Calculated properties

Q: What does OFR2 give for orthorhombic Pb3S2Se [Immm] (remark: doubtful)?
A: The electron effective mass m* is 0.15 m₀.

Task: estimate the r2SCAN+D3(BJ) result for MgIn2SeS3 [P1].
Answer: orientationally averaged electronic relative permittivity εr,∞ 5.093 and polarization-averaged long-wavelength refractive index 2.257

Task: estimate the HSE06 result for cubic CuAuSn [F-43m].
Answer: N(E) within ~0.2 eV of EF 0.284 states/eV per atom and ⟨vF⟩ 14.63 10⁵ m/s

Q: What does PBEsol give for trigonal SrMg2PAs [P3m1]?
A: The calculated band gap is 1.27 eV.

Q: What does PBEsol give for tetragonal TiZn [P4/nmm] (remark: without LO-TO splitting)?
A: The ω_max(Γ) is 279 cm⁻¹.

Q: What does MACE-MPA-0 (machine-learned potential) give for Gd2Co5IrPt4 [Immm]?
A: The polycrystalline transverse sound velocity is 2.202 km s⁻¹ and the θD from the mean sound velocity is 289.8 K.

Q: What does PET-OMat-S (machine-learned potential) give for tetragonal ordered AlAs0.8Sb0.2 [I-4m2]?
A: The incompressibility is 63 GPa.

Q: What does PBEsol give for GaAlB3N5 [R3m] (at 5 GPa)?
A: The lowest zone-centre optic mode frequency (negative when imaginary) is 121.7 cm⁻¹.